First-principles data

MS1 gives chalcopyrite MgSnAs₂ a formation energy from the elements of -0.36 eV atom⁻¹.